DFT results

The (110) face of tetragonal Sc₂AlN₃ (I4/mmm) (6.6 Å slab) was studied in DFT (PBE), where its CBM depth below vacuum equals 2.74 eV.

The (112̄0) face of rhombohedral GaAlO₃ (R3c) (9.8 Å slab) was studied in PW91, where its CBM depth below vacuum equals 4.82 eV.